Computed values

formula; space group; case; method; calculated largest eigenvalue gap in the neighborhood of the Fermi level [eV]; calculated gap between the highest occupied and lowest unoccupied levels [eV]; total spin moment per cell [Bohr magnetons]; largest local spin magnetic moment μ_spin [Bohr magnetons]
CaV₂O₆; C2/c, monoclinic; Ti_V center, on 1 of 8 sublattice sites; HSE06 hybrid DFT; 2.595; 2.595; 1; 0.814